{"formula": "BaZrGe3O9", "sg": "P-6c2", "xc": "DFT-r2SCAN", "modulus of rigidity (G) [GPa]": 40, "Young's modulus of elasticity [GPa]": 105}
{"formula": "Co5Ga6", "sg": "Immm", "xc": "DFT-r2SCAN", "heat of formation [eV atom⁻¹]": -0.18}
{"formula": "BiVO4", "sg": "Pbcn", "case": "(001) surface", "xc": "DFT-r2SCAN", "specific surface energy [J/m²]": 0.47}
{"formula": "Zn7Ni8TiO16", "sg": "R-3m", "xc": "r2SCAN+U", "remark": "the magnetic order is undecided", "magnetic moment [μ_B/atom]": 0.06}
{"formula": "orthorhombic NaTaO3", "sg": "Pnma", "xc": "DFT-HSE06", "calculated E_g^dir [eV]": 4.23, "calculated SOC-corrected band gap [eV]": 4.13, "experimental value": "band gap 4.0 eV (orthorhombic perovskite)"}
{"formula": "BaCu2Ge", "sg": "Pmmn", "xc": "DFT-r2SCAN", "modulus of rigidity (G) [GPa]": 23, "Young's modulus of elasticity [GPa]": 60}
{"formula": "Y16AgZn7S32", "sg": "P-43m", "xc": "r2SCANh", "magnetic moment [μ_B/atom]": 0.00}
{"formula": "TiAsTe", "sg": "Immm", "case": "(0 1 0) slab", "xc": "DFT-r2SCAN", "work function φ [eV]": 4.96}
{"formula": "Sc5S7", "sg": "C2/m", "case": "(2 0 -3) slab", "xc": "DFT-PBEsol", "work function φ [eV]": 4.58}
{"formula": "Ir3Ag7", "sg": "Cmmm", "xc": "DFT-r2SCAN", "remark": "with most of the surface rearranged", "crystal elongation from the Wulff construction": 1.047, "particle flatness (Wulff model)": 1.04, "surface area fraction of the dominant form on the equilibrium crystal shape [%]": 30, "Wulff-averaged surface energy [J/m²]": 1.17, "E_f of a 5 nm nanoparticle [eV atom⁻¹]": 0.549, "sphericity of the equilibrium crystal shape": 0.96}
{"formula": "SrCa3La2Sb2O12", "sg": "P1", "case": "(1-10) surface", "xc": "band alignment in G0W0 (on r2SCAN's bands)", "remark": "from the mean of two faces 0.4 eV apart; a learned potential puts a cut that couldn't be used 0.18 J/m² lower", "IP (G0W0) [eV]": 6.63, "E_vac − E_CBM (G_0W_0) [eV]": -0.04, "CBM energy above the H⁺/H₂ redox level at pH 7 (G₀W₀) [eV]": 4.06, "E(O2/H2O) − E_VBM (G0W0, pH 7) [eV]": 1.37, "limiting driving force for water splitting at pH 7 on the most stable surface (G0W0) [eV]": 1.37}
{"formula": "Li5Cu2Ge2", "sg": "P-3m1", "xc": "DFT-r2SCAN", "bulk modulus B_0 [GPa]": 45}
{"formula": "B4 MgSe", "xc": "derived from HSE06, and from the study of self-trapping (r2SCAN+rVV10, with the carrier's self-interaction removed), with any spin-orbit correction", "calculated bandgap with any SOC correction, minus the depth of the hole polaron level [eV]": 2.83}
{"formula": "monoclinic RbTaO3", "xc": "r2SCAN+rVV10", "heat of formation [eV atom⁻¹]": -2.89}
{"formula": "β-CsBiS2", "sg": "P21/c", "xc": "HSE06 with spin-orbit coupling", "calculated band-gap energy [eV]": 2.10, "experimental value": "band gap 1.43 eV (β, CsSbS2 type)"}
{"formula": "Sc4Bi2O", "sg": "I4/mmm", "xc": "r2SCAN+rVV10", "magnetic moment [μ_B/atom]": 0.00}
{"formula": "D019 Ti3Ga", "sg": "P6_3/mmc", "xc": "DFT-r2SCAN", "density ρ [g cm⁻³]": 5.47, "signed distance to the hull of all other phases (positive above) [meV atom⁻¹]": 0, "Fermi-level density of states [per eV per atom]": 0.60}
{"formula": "Fe3Co4Si", "sg": "R-3m", "xc": "DFT-r2SCAN", "largest site-resolved magnetic moment [μ_B]": 3.16, "magnetisation μ_0M [T]": 2.03, "spin polarization ratio at the Fermi energy (absolute value) [%]": 18, "energy by which FM order is favored over the best competing order [meV per magnetic atom]": 84}
{"formula": "GdZnGa", "sg": "P6_3/mmc", "case": "(10-13) slab", "xc": "DFT-r2SCAN", "specific surface energy [J/m²]": 1.24}
{"formula": "CsAu3Ga2", "sg": "Pnma", "case": "(1 0 1) slab", "xc": "DFT-r2SCAN", "specific surface energy [J/m²]": 0.50}
{"formula": "WRu3Si2", "sg": "P-3m1", "xc": "DFT-r2SCAN", "density ρ [g cm⁻³]": 11.26, "signed distance to the hull of all other phases (positive above) [meV atom⁻¹]": 231, "crystal binding energy relative to isolated atoms [eV atom⁻¹]": 6.27, "Fermi-level density of states [per eV per atom]": 0.80}
{"formula": "Gd2WO6", "sg": "P212121", "xc": "r2SCAN+rVV10", "density ρ [g cm⁻³]": 8.24, "signed distance to the hull of all other phases (positive above) [meV atom⁻¹]": 15, "crystal binding energy relative to isolated atoms [eV atom⁻¹]": 7.07}
{"formula": "Co3CuAl4", "sg": "P4/mmm", "case": "(1 0 4) slab", "xc": "DFT-r2SCAN", "specific surface energy [J/m²]": 1.98}
{"formula": "SrNi2Cd", "sg": "Pmma", "xc": "DFT-PBEsol", "density ρ [g cm⁻³]": 6.94, "signed distance to the hull of all other phases (positive above) [meV atom⁻¹]": 20, "Fermi-level density of states [per eV per atom]": 0.72}
{"formula": "Fe2ReAl", "sg": "P4/mmm", "xc": "DFT-r2SCAN", "heat of formation [eV atom⁻¹]": -0.14}
{"formula": "PbPd2O4", "sg": "I4_1/a", "xc": "DFT-r2SCAN", "modulus of rigidity (G) [GPa]": 52, "Young's modulus of elasticity [GPa]": 138}
{"formula": "PdGeS", "sg": "Pca2_1", "xc": "DFT-HSE06", "calculated band-gap energy [eV]": 0.51}
{"formula": "CaVO2", "sg": "R-3m", "xc": "DFT-r2SCAN", "calculated band-gap energy [eV]": 1.96}
{"formula": "Zr8CO3", "sg": "C2/m", "xc": "DFT-r2SCAN", "crystal elongation from the Wulff construction": 1.14, "particle flatness (Wulff model)": 1.03, "Wulff-averaged surface energy [J/m²]": 1.74, "E_f of a 5 nm nanoparticle [eV atom⁻¹]": -1.388, "sphericity of the equilibrium crystal shape": 0.93}
{"formula": "RbAlO2", "sg": "Fd-3m", "xc": "DFT-HSE06", "calculated E_g^dir [eV]": 5.09}
{"formula": "Sr2FeIrO6", "sg": "P-1", "xc": "DFT-r2SCAN", "density ρ [g cm⁻³]": 7.09, "signed distance to the hull of all other phases (positive above) [meV atom⁻¹]": -17, "crystal binding energy relative to isolated atoms [eV atom⁻¹]": 5.33, "Fermi-level density of states [per eV per atom]": 0.20}
{"formula": "SrSc2S4", "sg": "Pnma", "xc": "DFT-r2SCAN", "density ρ [g cm⁻³]": 3.34, "signed distance to the hull of all other phases (positive above) [meV atom⁻¹]": -39, "crystal binding energy relative to isolated atoms [eV atom⁻¹]": 5.41}